Simulation summary

At the DFT-r2SCAN level, the (110) surface of GaAlGe in F-43m (11.0 Å film) shows a mean distance to the nearest neighbour of 2.660 Å, a distance between the film's outermost nuclei of 9.122 Å and a shortest distance between two atoms of 2.633 Å.
At the MACE-MPA-0 (machine-learned potential) level, Ba2Ga2O5 in C2/m shows an elastic Debye temperature of 353.1 K.
According to vdW-DF3-opt1, an Au substitutional on vanadium (Au_V) in trigonal CV₂ in P3̄m1 (substitution level 1/18) has a substitution energy of 2.91 eV.
According to DFT-r2SCAN, ZrFeH in Pmma has a net moment of 0.36 μB/atom.